Computed values

formula  case  theory  remark  result
gas-phase reaction CH2CHOH → C2H2 + H2O  -  ωB97M(2)//PBE0-D3(BJ)  not checked against measurements  reaction enthalpy at 298 K 117.5 kJ/mol
(101)-oriented alpha-cristobalite SiO2 with 4.9 Q3 Si-OH surface sites per nm²  band of the bend of OH bonded to Si (mixed with the motion of the slab's own bonds; the 2nd highest in wavenumber of 3 such; one mode per cell) at the reacting site before the step Hf-O-H* + HfCl4 → Hf-O-HfCl3* + HCl (earlier: HfCl4 binds at O-H and loses Cl as HCl, then H2O replaces the grafted group's Cl with OH, releasing HCl (three times)), 1.6 nm² supercell  r²SCAN+rVV10  such values missed their lab check in r2SCAN+rVV10  harmonic frequency 986 cm⁻¹
anatase TiO2 with 2 Y for Ti and 1 O vacancy in 12 formula units  lowest arrangement found, stress-free, space group P1, the ideal anatase cell's axes a ≤ b, single domain at 0 K and fixed strain  LDA  the same calculation in r2SCAN+rVV10 missed its lab check; the cell is polar, so this may be a frozen ferroelectric's response  relative permittivity εr in the a direction from the D–E chord between ±1 MV/cm 47.2; electric-field-induced polarisation at 1 MV/cm along the stiffer of the ±a directions 3.58 μC/cm2; energy stored per unit volume at 1 MV/cm along a, in the less easily polarised sense 1.74 J/cm³; field-induced polarization along a at 1 MV/cm (softer sense) 4.61 μC/cm2; ESD at 1 MV/cm along a (softer bias polarity) 2.42 J/cm³
amorphous MoO3 with an OH density of 4.1 nm⁻², as a model of native Mo oxide  reaction OH* + EtOH → OEt* + H2O (EtOH = ethanol), 1.46 nm² surface unit cell  HSE06-D3(BJ)//r²SCAN+rVV10  not checked against measurements; one patch of a glass that a learned potential made  net reaction energy with reactants and products at infinite separation -0.22 eV
MnP-type NiSi  Ge_Ni center  PBEsol  not checked against measurements  P_min, lowest principal value of the elastic dipole tensor Pij (P > 0 for expansion) 6.9 eV; intermediate eigenvalue of the elastic dipole tensor (positive for lattice expansion) 11.0 eV; highest principal component of the elastic dipole tensor, P_max (positive for expansion of the host) 14.5 eV
Si(111) with a full monolayer of atomic H in atop positions  ordered monolayer of the alkene C10H20 (Si-H* + R-CH=CH2 → Si-CH2CH2R*, R = octyl), surface density 5.21 molecules per nm², 2 in each cell  optB88-vdW on rev-vdW-DF2 geometries  this kind of calculation missed its lab check; such changes were mostly too negative  work function shift relative to the uncoated surface, from the vacuum potential step in the absence of band bending -0.89 eV
β-Si3N4(0001) with 6.0 F and 6.0 NH per nm²  surface Si atom (bonded to 3 N, and to C of the adsorbate; 1.2 Å below the adsorbate-free surface's top heavy atom) beside reacted AlMe2(OiPr) (split into C4H10AlFO (with F from the slab, on F) and CH3 (on Si)), coverage = 0.67/nm2  HSE06 ΔSCF on r²SCAN+rVV10 geometries  its lab check passed, but had no case like this; other products may be lower  EB(Si 2p3/2) (adsorbate-free surface E_vac = 0, calibrated to one experimental line) 106.52 eV; ΔEB(Si 2p3/2) relative to the substrate line -0.34 eV
Ta on Si's site in a stack of amorphous SiO2 between TaN(001) electrodes with 4.0 more O per nm²  2.2 Å from the electrode's outer plane at interface 1, at a site bonded to 4 O, 8.0×10¹³ per cm²  HSE06  one site in one model; the defect moves or rebonds away from this site; includes another atom's leaving its site  ΔN_Bader of the electrode due to the defect (positive for electrons gained) 0.55; net Bader charge of the Ta atom 3.03 e